Computed values

Task: estimate the r²SCAN result for Ca6AuGa in P21/m.
Answer: maximum local magnetic moment 0.04 Bohr magnetons, μ0M 0.03 T and magnitude of the spin polarization at the Fermi level 20 %

Q: What does PBEsol give for Y2AsS in R-3m?
A: The room-temperature resistivity is 17.1 micro-ohm cm.

Task: estimate the r²SCAN+U result for orthorhombic CuMg2O3 in Immm, orthorhombic.
Answer: net spin moment 0.00 Bohr magnetons per atom

Q: What does r²SCANh give for trigonal YSc2N3 in P-3m1, trigonal?
A: The calculated energy gap is 0.91 eV.

Task: estimate the r²SCAN result for orthorhombic Sr2Pd2Sn in Fdd2, orthorhombic.
Answer: net spin moment 0.00 Bohr magnetons per atom

Q: What does HSE06 give for orthorhombic CsSmMnSe3 in Cmcm, orthorhombic (remark: 4f levels left out)?
A: The calculated energy gap is 2.92 eV.

Task: estimate the r²SCAN result for orthorhombic HoMoN2 in Pnma, orthorhombic (remark: without scattering by electrons; metallic, and in good metals electrons carry most of the heat; the lattice part leaves out scattering by electrons, so may be too high).
Answer: aa component of the lattice thermal conductivity tensor at room temperature (BTE with r2SCAN force constants) 18.70 W/(m K), b-axis lattice thermal conductivity at room temperature from the Boltzmann transport equation with r2SCAN 32.75 W/(m K), c-axis κ_lat at room temperature from first-principles Boltzmann transport (r²SCAN) 16.01 W/(m K), lattice contribution to the thermal conductivity at room temperature (directional average, single isotope per element, r2SCAN + BTE) 23.58 W/(m K) and r2SCAN Boltzmann-transport lattice thermal conductivity κl along the best-conducting direction at room temperature 32.75 W/(m K)

Task: estimate the HSE06 result for cubic Sn3Te4 in Pm-3m, cubic.
Answer: calculated energy gap 0.00 eV